We ran GGA-PBEsol on the (001) Nb3WMo2 surface [Imma] (20.3 Å film) and found that its density of states within about 0.2 eV of the Fermi energy is 0.728 states/eV per atom.
We ran r²SCAN on Ag7In [Fm-3m] and found that its lattice parameter a is 8.288 angstrom.
We ran GGA-PBEsol on Cr2B [I4/mcm] and found that its density of states within about 0.2 eV of the Fermi energy is 0.863 states/eV per atom.
When a chlorine-for-oxygen substitution (Cl_O) (next to 2 Zr) in Ba3Zr2TaO9 [P-3m1] (1 in 18) is calculated with r²SCAN+rVV10, the substitution energy E_sub is 4.36 eV.
We ran rVV10 on Zr3S2Se4 [C2/m] and found that its formation enthalpy is -1.44 eV atom⁻¹.
We ran HSE on neutral antisite germanium on the carbon sublattice (Ge_C) (site 2 of 2) in Ge3Si2C3 [Fmm2] (40-atom cell) and found that its computed maximum gap around the Fermi energy is 0.965 eV and its computed gap between the highest occupied and lowest unoccupied levels is 0.965 eV.
When a cadmium-for-gold substitution (Cd_Au) in Nb2AuC [R-3m] (1 in 7) is calculated with MS-PBEl (remark: doubtful: it includes the strain energy of another functional's geometry), the substitution energy E_sub is 0.43 eV.
When the (010) CrCoP surface [Pnma] (7.0 Å film) is calculated with PBEsol+DMFT, the largest screened d-shell local moment in the paramagnetic phase is 3.549 μB and the maximum instantaneous local moment of a d shell is 3.774 μB.
We ran GGA-PBEsol on Au2CuAgS8 [P2] and found that its reflectivity at 589 nm is 32.37 %, its extinction coefficient κ (λ = 589 nm) is 1.504, its RI at 193 nm is 1.867 and its extinction coefficient κ (λ = 193 nm) is 1.721.
We ran MS1 on a neutral arsenic vacancy (V_As) (site 2 of 6) in GaAl6PAs6 [R3m] (42-atom cell) and found that its maximum site-projected spin moment is 0.074 μB.
When chalcopyrite CuAlSe2 [I-42d] is calculated with r²SCAN, the me* is 0.15 mₑ.
We ran PET-OMat-S (machine-learned potential) on Nb4CuNiAl6 [P2/m] and found that its alloy formation enthalpy from the R-3m parent compounds Nb2CuAl3 and Nb2NiAl3 is -2.511 meV/atom.
When a thin (110)-oriented layer of IrCoCuAl (about 8 Å thick, with Ga for the outermost Al) is calculated with GGA-PBEsol, the net spin moment is 0.37 μB per atom.
When NiCo2Pd [P3m1] is calculated with HSE, the net spin moment is 1.20 μB per atom.
We ran HSE on the (10-10) PdNiGe surface [P-62m] (5.4 Å film) (remark: doubtful: it includes the strain energy of another functional's geometry) and found that its specific surface energy is 1.62 J m⁻².
When the neutral hydrogen interstitial (H_i) in elpasolite Cs2NaBiF6 (30-atom cell) is calculated with HSEsol, the computed maximum gap around the Fermi energy is 3.628 eV, the computed gap between the highest occupied and lowest unoccupied levels is 1.732 eV, the M_tot per cell is 1 μB and the maximum site-projected spin moment is 0.415 μB.
We ran OFR2 on the (100) NaMg2AlS4 surface [I-42m] (15.0 Å film) (remark: doubtful: it includes the strain energy of another functional's geometry) and found that its specific surface energy is 0.81 J m⁻².
When the (110) surface of TaPdZn2 [P4/mmm] (4.1 Å film) is calculated with r²SCAN+SOC, the specific surface energy is 1.71 J m⁻².
When TiNb2Mo [Fm-3m] is calculated with GGA-PBEsol, the average volume per atom is 16.5 Å^3/atom.
We ran HSE on Mg4NiB15 [Cm] (close pair) (remark: doubtful: it includes the strain energy of another functional's geometry) and found that its pair binding energy (negative = bound) is -1.034 eV.
We ran RS-DDH on CsRbTe [P4/nmm] and found that its computed maximum gap around the Fermi energy is 3.612 eV and its computed gap between the highest occupied and lowest unoccupied levels is 3.612 eV.
We ran HSE03 on a free-standing 2D crystal of Pb2GeBr6 [P-31m] (1 layer) and found that its computed direct gap Eg,dir is 3.179 eV.
We ran GGA-PBEsol on Zr2Ru3NiSiGe2 [Pm] and found that its S-wave velocity of the polycrystalline material is 2.620 km s⁻¹ and its elastic-constant Debye temperature TD is 355.2 K.
We ran HSE on an arsenic-for-silicon substitution (As_Si) (site 1 of 2) in SrCaAuSi3 [Fmmm] (1 in 12) and found that its density of states within about 0.4 eV of the Fermi energy is 0.186 states/eV per atom.
When the (100) In3BiTe4 surface [I4/mmm] (15.6 Å film) is calculated with r²SCAN, the E_vac − EF is 4.31 eV.
When Sr2Au4AlSn3 [P-4m2] is calculated with BEEF-vdW, the density of states within about 0.4 eV of the Fermi energy is 0.397 states/eV per atom.
We ran TM on La2ScRh4Si3 [C222] and found that its density of states within about 0.4 eV of the Fermi energy is 0.592 states/eV per atom.
When a thin (010)-oriented layer of GaAlN2 (about 8 Å thick, with B for the outermost Ga) is calculated with HSEsol, the computed direct gap Eg,dir is 2.392 eV.
We ran CHGNet 0.3.0 (machine-learned potential) on the (010) YSeO3F surface [P21/m] (7.0 Å film) and found that its specific surface energy is 0.27 J m⁻².
When Sc10SbAs7Se2 [Pm] is calculated with HSE, the formation enthalpy is -1.62 eV atom⁻¹.
We ran LDA on a bromine-for-tellurium substitution (Br_Te) (site 1 of 2) in Y6GeTe3Se2 [C2/m] (1 in 9) and found that its density of states within about 0.4 eV of the Fermi energy is 0.426 states/eV per atom.
When the (001) surface of MnP-type NiSi [Pnma] (5.5 Å film) is calculated with HSEsol, the computed band gap is 0.00 eV. As measured, bulk NiSi (Pnma) has a band gap of 0 eV (metallic, no gap).